Within DFT-r2SCAN, a carbon dopant on an oxygen site complexed with a tantalum dopant on a hafnium site (C_O–Ta_Hf) in baddeleyite-type HfO2 (charge +3, on the O site with 3 Hf at 2.04 to 2.14 Å, atom: C with 2 O at 1.52 Å, 1 Ta at 2.03 Å and 2 Hf at 2.37 to 2.80 Å, part of the defect) is found to have a C Bader charge q (ground state) of 0.03 e.